Calculated properties

Within rev-vdW-DF2, Cd2 I3 P3 Si2 [#8] (at a pressure of 4 GPa) is found to have a volume of 22 Å³ per atom.
N3 Nb2 Zr1 [#71] was studied in WC (remark: doubtful: it includes the strain energy of another functional's geometry), where its formation energy equals -1.6 eV per atom.
Within PBE, Cd1 Cl1 Hg1 P1 [#25] (under biaxial strain of +1.2% in the (010) plane) is found to have an electron effective mass of 0.19 electron masses.
Within r2SCAN, Co1 Pd1 Si4 [#166] is found to have a density of 5.465 g/cm³, a mean distance to the nearest neighbour of 2.325 Å, a lattice constant a of 3.841 Å, a lattice constant c of 39.61 Å and a mean distance from the Pd site to its 8 nearest neighbours of 2.478 Å.